First-principles data

According to rigid-ion Morse (force field), MgNiO2 (I41/amd) ((001) plane strained biaxially by +2%) (remark: not the ground state) has a volume of 10 Å^3/atom.